DFT results

Crystal & Space group & Functional & net spin moment [μ_B/atom] \\
\hline
O$_5$SrY$_2$Zn & P6$_3$/mmc, #194 & DFT-r2SCAN & 0.00 \\
FeN$_4$Sr$_3$Y & P$\bar{1}$, #2 & DFT-r2SCAN & 0.00 \\
FMoNiO$_4$Rb & C2/c, #15 & DFT-r2SCAN & 0.00 \\
HIrO$_2$ & Pmn2$_1$, #31 & r2SCAN+rVV10 & 0.00 \\
MnP-type IrSi & - & revTPSS & 0.00 \\
MgMo$_2$O$_4$ & Fd$\bar{3}$m, #227 & DFT-r2SCAN & 0.00 \\
SrCr3Ga5 & Pnma & DFT-r2SCAN & 0.00 \\
AsFeO$_6$Y & Pna2$_1$, #33 & r2SCAN+U+rVV10 & 0.00 \\
AuCd$_2$NaS$_4$ & Cmmm, #65 & r2SCANh & 0.00 \\
NiIr3Sb12 & R-3 & DFT-r2SCAN & 0.00 \\
Ba$_2$KNb$_2$O$_9$Ru & P$\bar{3}$m1, #164 & DFT-r2SCAN & 0.07 \\
MnSe$_3$Zr & P$\bar{3}$1m, #162 & r2SCAN+rVV10 & 0.00 \\